DFT results

Compound & Symmetry & System & Functional & Result \\
\hline
NpAsSe & P4/nmm & neutral Se vacancy, 24-atom cell, from the pure elements & DFT (PBEsol) & formation energy 3.70 eV \\
WPt2Ge3 & Pmc21 & (010) surface, 9.3 Å film & DFT (r2SCAN) & work function 4.70 eV \\